amorphous Ta84Si16 oxide was studied in r2SCAN+rVV10 (remark: a learned potential made the glass; this method failed its lab check; its conductivities tend to be low), where its Allen-Feldman thermal conductivity (100 K) equals 0.338 W/(m K), its Allen-Feldman thermal conductivity (150 K) equals 0.446 W/(m K), its Allen-Feldman thermal conductivity (200 K) equals 0.522 W/(m K), its Allen-Feldman thermal conductivity (250 K) equals 0.578 W/(m K), its Allen-Feldman thermal conductivity (400 K) equals 0.679 W/(m K) and its Allen-Feldman thermal conductivity (500 K) equals 0.715 W/(m K). a-SiN (atomic ratio Si:N = 45:55, 3.016 g/cc) was studied in r2SCAN+rVV10 (remark: a learned potential made the glass; this method failed its lab check; its conductivities tend to be low), where its Allen-Feldman thermal conductivity (100 K) equals 0.518 W/(m K), its Allen-Feldman thermal conductivity (150 K) equals 0.851 W/(m K), its Allen-Feldman thermal conductivity (200 K) equals 1.11 W/(m K), its Allen-Feldman thermal conductivity (250 K) equals 1.30 W/(m K), its Allen-Feldman thermal conductivity (400 K) equals 1.63 W/(m K) and its Allen-Feldman thermal conductivity (500 K) equals 1.74 W/(m K). Within r2SCAN+rVV10, amorphous Si75La25 oxide (remark: a learned potential made the glass; this method failed its lab check; its conductivities tend to be low) is found to have a Allen-Feldman thermal conductivity (600 K) of 0.826 W/(m K). Within r2SCAN+rVV10, amorphous Hf54Si24Ti11Zr11 oxide (remark: a learned potential made the glass; this method failed its lab check; its conductivities tend to be low) is found to have a Allen-Feldman thermal conductivity (600 K) of 0.905 W/(m K). a-As–Se (41 at.% As and 59 at.% Se) was studied in r2SCAN+rVV10 (remark: a learned potential made the glass; this method failed its lab check; its conductivities tend to be low), where its Allen-Feldman thermal conductivity (600 K) equals 0.160 W/(m K). a-B3H2 (1.435 g/cc) was studied in r2SCAN+rVV10 (remark: a learned potential made the glass; this method failed its lab check; its conductivities tend to be low), where its Allen-Feldman thermal conductivity (600 K) equals 0.572 W/(m K). Within r2SCAN+rVV10, amorphous hafnium magnesium oxide (Mg/(Hf+Mg) = 0.16) (remark: a learned potential made the glass; this method failed its lab check; its conductivities tend to be low) is found to have a Allen-Feldman thermal conductivity (600 K) of 1.00 W/(m K). Within r2SCAN+rVV10, a-Hf-Ge-O (cation ratio Hf:Ge = 95:5) (remark: a learned potential made the glass; this method failed its lab check; its conductivities tend to be low) is found to have a Allen-Feldman thermal conductivity (600 K) of 0.983 W/(m K). Within r2SCAN+rVV10, amorphous Si72Mg28 oxynitride with 40% N (remark: a learned potential made the glass; this method failed its lab check; its conductivities tend to be low) is found to have a Allen-Feldman thermal conductivity (100 K) of 0.497 W/(m K), a Allen-Feldman thermal conductivity (150 K) of 0.750 W/(m K), a Allen-Feldman thermal conductivity (200 K) of 0.933 W/(m K), a Allen-Feldman thermal conductivity (250 K) of 1.06 W/(m K), a Allen-Feldman thermal conductivity (400 K) of 1.29 W/(m K) and a Allen-Feldman thermal conductivity (500 K) of 1.37 W/(m K). Within r2SCAN+rVV10, a-Si:H (21 at.% H, 2.191 g/cc) (remark: a learned potential made the glass; this method failed its lab check; its conductivities tend to be low) is found to have a Allen-Feldman thermal conductivity (100 K) of 0.382 W/(m K), a Allen-Feldman thermal conductivity (150 K) of 0.492 W/(m K), a Allen-Feldman thermal conductivity (200 K) of 0.557 W/(m K), a Allen-Feldman thermal conductivity (250 K) of 0.598 W/(m K), a Allen-Feldman thermal conductivity (400 K) of 0.652 W/(m K) and a Allen-Feldman thermal conductivity (500 K) of 0.667 W/(m K). Within r2SCAN+rVV10, a-B–C–N (57 at.% B, 25 at.% C and 18 at.% N, 1.877 g/cc) (remark: a learned potential made the glass; this method failed its lab check; its conductivities tend to be low) is found to have a Allen-Feldman thermal conductivity (100 K) of 0.385 W/(m K), a Allen-Feldman thermal conductivity (150 K) of 0.657 W/(m K), a Allen-Feldman thermal conductivity (200 K) of 0.914 W/(m K), a Allen-Feldman thermal conductivity (250 K) of 1.14 W/(m K), a Allen-Feldman thermal conductivity (400 K) of 1.59 W/(m K) and a Allen-Feldman thermal conductivity (500 K) of 1.76 W/(m K). Within r2SCAN+rVV10, a-Hf-Al-Zr-La-O-N (cation ratio Hf:Al:Zr:La = 50:26:15:9, N/(N+O) = 0.31) (remark: a learned potential made the glass; this method failed its lab check; its conductivities tend to be low) is found to have a Allen-Feldman thermal conductivity (100 K) of 0.366 W/(m K), a Allen-Feldman thermal conductivity (150 K) of 0.515 W/(m K), a Allen-Feldman thermal conductivity (200 K) of 0.633 W/(m K), a Allen-Feldman thermal conductivity (250 K) of 0.720 W/(m K), a Allen-Feldman thermal conductivity (400 K) of 0.865 W/(m K) and a Allen-Feldman thermal conductivity (500 K) of 0.911 W/(m K). Within r2SCAN+rVV10, amorphous silicon zirconium oxide (Si0.88Zr0.12O2) (remark: a learned potential made the glass; this method failed its lab check; its conductivities tend to be low) is found to have a Allen-Feldman thermal conductivity (600 K) of 0.980 W/(m K). a-C:H (31 at.% H, 1.988 g/cc) was studied in r2SCAN+rVV10 (remark: a learned potential made the glass; this method failed its lab check; its conductivities tend to be low), where its Allen-Feldman thermal conductivity (600 K) equals 1.87 W/(m K). a-AlSiZrOx (Al:Si:Zr = 51:25:24) was studied in r2SCAN+rVV10 (remark: a learned potential made the glass; this method failed its lab check; its conductivities tend to be low), where its Allen-Feldman thermal conductivity (100 K) equals 0.443 W/(m K), its Allen-Feldman thermal conductivity (150 K) equals 0.656 W/(m K), its Allen-Feldman thermal conductivity (200 K) equals 0.815 W/(m K), its Allen-Feldman thermal conductivity (250 K) equals 0.930 W/(m K), its Allen-Feldman thermal conductivity (400 K) equals 1.13 W/(m K) and its Allen-Feldman thermal conductivity (500 K) equals 1.19 W/(m K). Within r2SCAN+rVV10, a-ZrLaOx (Zr:La = 58:42) (remark: a learned potential made the glass; this method failed its lab check; its conductivities tend to be low) is found to have a Allen-Feldman thermal conductivity (600 K) of 0.940 W/(m K). Within r2SCAN+rVV10, a-HfTiTaOx (Hf:Ti:Ta = 59:24:17) (remark: a learned potential made the glass; this method failed its lab check; its conductivities tend to be low) is found to have a Allen-Feldman thermal conductivity (100 K) of 0.390 W/(m K), a Allen-Feldman thermal conductivity (150 K) of 0.553 W/(m K), a Allen-Feldman thermal conductivity (200 K) of 0.680 W/(m K), a Allen-Feldman thermal conductivity (250 K) of 0.775 W/(m K), a Allen-Feldman thermal conductivity (400 K) of 0.932 W/(m K) and a Allen-Feldman thermal conductivity (500 K) of 0.983 W/(m K). amorphous Sn66Ga34 oxide was studied in r2SCAN+rVV10 (remark: a learned potential made the glass; this method failed its lab check; its conductivities tend to be low), where its Allen-Feldman thermal conductivity (100 K) equals 0.428 W/(m K), its Allen-Feldman thermal conductivity (150 K) equals 0.576 W/(m K), its Allen-Feldman thermal conductivity (200 K) equals 0.680 W/(m K), its Allen-Feldman thermal conductivity (250 K) equals 0.754 W/(m K), its Allen-Feldman thermal conductivity (400 K) equals 0.871 W/(m K) and its Allen-Feldman thermal conductivity (500 K) equals 0.908 W/(m K). a-Hf-Mg-O-N (cation ratio Hf:Mg = 84:16, N/(N+O) = 0.21) was studied in r2SCAN+rVV10 (remark: a learned potential made the glass; this method failed its lab check; its conductivities tend to be low), where its Allen-Feldman thermal conductivity (600 K) equals 0.949 W/(m K). Within r2SCAN+rVV10, amorphous Zr50La38Si12 oxide (remark: a learned potential made the glass; this method failed its lab check; its conductivities tend to be low) is found to have a Allen-Feldman thermal conductivity (600 K) of 0.911 W/(m K). Within r2SCAN+rVV10, a-Ge–As–Se (34 at.% Ge, 26 at.% As and 40 at.% Se) (remark: a learned potential made the glass; this method failed its lab check; its conductivities tend to be low) is found to have a Allen-Feldman thermal conductivity (100 K) of 0.160 W/(m K), a Allen-Feldman thermal conductivity (150 K) of 0.172 W/(m K), a Allen-Feldman thermal conductivity (200 K) of 0.177 W/(m K), a Allen-Feldman thermal conductivity (250 K) of 0.179 W/(m K), a Allen-Feldman thermal conductivity (400 K) of 0.182 W/(m K) and a Allen-Feldman thermal conductivity (500 K) of 0.183 W/(m K). amorphous Ge38As32S30 was studied in r2SCAN+rVV10 (remark: a learned potential made the glass; this method failed its lab check; its conductivities tend to be low), where its Allen-Feldman thermal conductivity (600 K) equals 0.241 W/(m K). a-GeSiTiTaOx (Ge:Si:Ti:Ta = 32:26:22:20) was studied in r2SCAN+rVV10 (remark: a learned potential made the glass; this method failed its lab check; its conductivities tend to be low), where its Allen-Feldman thermal conductivity (100 K) equals 0.379 W/(m K), its Allen-Feldman thermal conductivity (150 K) equals 0.497 W/(m K), its Allen-Feldman thermal conductivity (200 K) equals 0.575 W/(m K), its Allen-Feldman thermal conductivity (250 K) equals 0.631 W/(m K), its Allen-Feldman thermal conductivity (400 K) equals 0.733 W/(m K) and its Allen-Feldman thermal conductivity (500 K) equals 0.770 W/(m K). Within r2SCAN+rVV10, a-AlZrTaOx (Al:Zr:Ta = 56:39:5) (remark: a learned potential made the glass; this method failed its lab check; its conductivities tend to be low) is found to have a Allen-Feldman thermal conductivity (100 K) of 0.462 W/(m K), a Allen-Feldman thermal conductivity (150 K) of 0.694 W/(m K), a Allen-Feldman thermal conductivity (200 K) of 0.872 W/(m K), a Allen-Feldman thermal conductivity (250 K) of 1.00 W/(m K), a Allen-Feldman thermal conductivity (400 K) of 1.22 W/(m K) and a Allen-Feldman thermal conductivity (500 K) of 1.29 W/(m K). Within r2SCAN+rVV10, a-Sb–Te–Se–S (11 at.% Sb, 69 at.% Te, 11 at.% Se and 9 at.% S) (remark: a learned potential made the glass; this method failed its lab check; its conductivities tend to be low) is found to have a Allen-Feldman thermal conductivity (100 K) of 0.138 W/(m K), a Allen-Feldman thermal conductivity (150 K) of 0.143 W/(m K), a Allen-Feldman thermal conductivity (200 K) of 0.145 W/(m K), a Allen-Feldman thermal conductivity (250 K) of 0.146 W/(m K), a Allen-Feldman thermal conductivity (400 K) of 0.147 W/(m K) and a Allen-Feldman thermal conductivity (500 K) of 0.147 W/(m K). amorphous tin hafnium oxide (Hf/(Sn+Hf) = 0.29) was studied in r2SCAN+rVV10 (remark: a learned potential made the glass; this method failed its lab check; its conductivities tend to be low), where its Allen-Feldman thermal conductivity (600 K) equals 0.944 W/(m K). amorphous titanium lanthanum zirconium oxide (La/(Ti+La+Zr) = 0.1, Zr/(Ti+La+Zr) = 0.05) was studied in r2SCAN+rVV10 (remark: a learned potential made the glass; this method failed its lab check; its conductivities tend to be low), where its Allen-Feldman thermal conductivity (600 K) equals 1.33 W/(m K). Within r2SCAN+rVV10, a-TaTiBiOx (Ta:Ti:Bi = 50:30:20) (remark: a learned potential made the glass; this method failed its lab check; its conductivities tend to be low) is found to have a Allen-Feldman thermal conductivity (600 K) of 0.863 W/(m K). a-Ge–Se (28 at.% Ge and 72 at.% Se) was studied in r2SCAN+rVV10 (remark: a learned potential made the glass; this method failed its lab check; its conductivities tend to be low), where its Allen-Feldman thermal conductivity (100 K) equals 0.128 W/(m K), its Allen-Feldman thermal conductivity (150 K) equals 0.138 W/(m K), its Allen-Feldman thermal conductivity (200 K) equals 0.143 W/(m K), its Allen-Feldman thermal conductivity (250 K) equals 0.145 W/(m K), its Allen-Feldman thermal conductivity (400 K) equals 0.148 W/(m K) and its Allen-Feldman thermal conductivity (500 K) equals 0.149 W/(m K). a-TiTaLuOx (Ti:Ta:Lu = 72:21:7) was studied in r2SCAN+rVV10 (remark: a learned potential made the glass; this method failed its lab check; its conductivities tend to be low), where its Allen-Feldman thermal conductivity (100 K) equals 0.435 W/(m K), its Allen-Feldman thermal conductivity (150 K) equals 0.637 W/(m K), its Allen-Feldman thermal conductivity (200 K) equals 0.787 W/(m K), its Allen-Feldman thermal conductivity (250 K) equals 0.895 W/(m K), its Allen-Feldman thermal conductivity (400 K) equals 1.07 W/(m K) and its Allen-Feldman thermal conductivity (500 K) equals 1.13 W/(m K). Within r2SCAN+rVV10, amorphous silicon magnesium oxide (Mg/(Si+Mg) = 0.2) (remark: a learned potential made the glass; this method failed its lab check; its conductivities tend to be low) is found to have a Allen-Feldman thermal conductivity (600 K) of 1.13 W/(m K). a-HfZrLaAlOx (Hf:Zr:La:Al = 38:29:21:12) was studied in r2SCAN+rVV10 (remark: a learned potential made the glass; this method failed its lab check; its conductivities tend to be low), where its Allen-Feldman thermal conductivity (600 K) equals 0.950 W/(m K).